According to TASK, an O vacancy with 2 Al substituting for 2 neighboring Hf near the a-HfO₂/a-In₂O₃ interface (z = 0.0 Å into amorphous HfO₂, with z = 0 at interface 1) (remark: one site in one model; a metastable level in HSE06; the defect moves or rebonds away from this site; a nearby site is lower; a lower state of another sort isn't counted; the same calculation in HSE06 missed its lab check) has a thermodynamic charge-state transition energy (+1/0) measured from the valence band top of amorphous In₂O₃ of 0.55 eV.